Compound; Space group; Method; Formation energy from the elements [eV atom⁻¹]
Ba₂Au₂Zn; Immm, no. 71; r2SCAN+D3(BJ)-ATM; -0.60